Within HSE06, Ga2AsBi (space group I-42d, #122) is found to have a VRH shear modulus G of 34.84 GPa, an isotropic Young's modulus in the Voigt–Reuss–Hill (VRH) scheme of 86.26 GPa, a C11 of 88.25 GPa, a C12 of 37.72 GPa, a C13 of 38.91 GPa and a C33 of 86.49 GPa.
Within rev-vdW-DF2, Ta4WRu (space group P4/mmm, #123) is found to have a density of states within about 0.2 eV of the Fermi energy of 0.513 states/eV per atom.
ordered Sc0.75Al0.25N (space group I4/mmm, #139) (-0.5% equibiaxial strain in (001)) was studied in HSE06, where its theoretical energy band gap equals 1.4 eV.
Within PET-OMAD-S (machine-learned potential), Al4N3P (space group Cm, #8) is found to have a VRH shear modulus G of 69.49 GPa, an isotropic Young's modulus in the Voigt–Reuss–Hill (VRH) scheme of 180.5 GPa, a polycrystalline Poisson's ratio ν (Hill average) of 0.298, a Vickers hardness HV from an empirical formula of 10.49 GPa, a longitudinal wave velocity of the polycrystalline aggregate of 9.020 km/s and a speed of sound (shear waves, polycrystal) of 4.834 km/s.
Within r2SCAN+rVV10, Sc2AuGa3 (space group P3m1) is found to have a density of states within about 0.2 eV of the Fermi energy of 0.227 states/eV per atom.
Within PET-OMAD-S (machine-learned potential), ordered AlAs0.5Sb0.5 (space group Pmn2_1, #31) is found to have a VRH shear modulus G of 30.45 GPa, an isotropic Young's modulus in the Voigt–Reuss–Hill (VRH) scheme of 77.72 GPa, a polycrystalline Poisson's ratio ν (Hill average) of 0.276, a Vickers hardness HV from an empirical formula of 4.597 GPa, a longitudinal wave velocity of the polycrystalline aggregate of 4.944 km/s and a speed of sound (shear waves, polycrystal) of 2.748 km/s.
Within r2SCAN, TiAuGa (space group F-43m, #216) (at the lattice parameters of HfAuGa) is found to have a lowest q = 0 optical phonon frequency ν_opt (minus sign if imaginary) of 150.4 1/cm.
Pt3Pd3Ag3In2Ga (space group Cmm2) was studied in LDA, where its theoretical energy band gap equals 0.0 eV.
Within PBEsol, RbNaCdS2 (space group I-4m2) is found to have a hole conductivity effective mass (directional harmonic mean) of 0.671 m₀, a VRH shear modulus G of 9.36 GPa, an isotropic Young's modulus in the Voigt–Reuss–Hill (VRH) scheme of 24.75 GPa, a C11 of 56.15 GPa and a C12 of 11.54 GPa.
Within PET-OMat-S (machine-learned potential), ordered HgS0.25Te0.75 (space group Cm, #8) is found to have a bulk modulus K of 36 GPa.
Within HSE06, Li3AsO4 (space group I-42m) is found to have a C33 of 101.9 GPa, a C44 of 62.07 GPa, a polycrystalline Poisson's ratio ν (Hill average) of 0.256, a longitudinal wave velocity of the polycrystalline aggregate of 6.317 km/s, a speed of sound (shear waves, polycrystal) of 3.618 km/s and a Debye temperature derived from elastic moduli of 548.1 K.
Within r2SCAN, Sc3Sb2Te (space group P-3m1, #164) is found to have a theoretical energy band gap of 0.0 eV.
Cu4BP (space group P4/mmm) was studied in HSEsol, where its theoretical energy band gap equals 0.0 eV.
CdI2-type tin(IV) selenide (+4.5% [11-20]/[1-100] shear strain) was studied in PET-OMat-S+D3(BJ) (machine-learned potential) (remark: without LO-TO splitting), where its top zone-centre optical mode equals 244 1/cm.
paramontroseite VO2 (space group Pnma) (-2% biaxial strain in the (001) plane) was studied in HISS, where its maximum local spin moment equals 0.865 Bohr magnetons, its elastic strain energy equals 7.924 meV/atom and its average in-plane normal stress (+ tensile, − compressive) equals -5.646 GPa.
CuAl2-type iron digermanide (under biaxial strain of +2.4% in the (110) plane, other dimensions fixed) was studied in PBEsol (remark: without LO-TO splitting), where its top zone-centre optical mode equals 276 1/cm.